First-principles data

Formula & Symmetry & Theory & Result \\
\hline
orthorhombic Co3Pt3Ni2 & Pmm2 & DFT-LDA & N(E) within ~0.2 eV of E_F 1.237 states/eV per atom; spin polarization near the Fermi level -54.75 %; largest atomic spin magnetic moment 1.707 μB \\
monoclinic In4ISe2S & Cm & DFT (PBE) & N(E) within ~0.2 eV of E_F 0.503 states/eV per atom \\